Q: What does PET-OMat-S (machine-learned potential) give for HfTi3Ga4Sb4 (I4mm)?
A: The formation enthalpy is -0.31 eV/atom.

Q: What does PET-MAD-S 1.6 (machine-learned potential) give for In5 Ir1 Zr1 (P4/mmm)?
A: The formation enthalpy is -0.34 eV/atom.